DFT results

Within PBEsol, the band of the bend of OH bonded to Si (3 modes per cell) at the reacting site after the step O-H* + Mo(NMe2)4 → O-Mo(NMe2)3* + HNMe2 on hydroxylated α-cristobalite SiO2(101) (single silanols, 4.9 OH/nm²) (1.6 nm² cell) (remark: such values missed their lab check in r2SCAN+rVV10; the product may have lower forms) is found to have a harmonic wavenumber (intensity-weighted mean) of 1036 cm-1.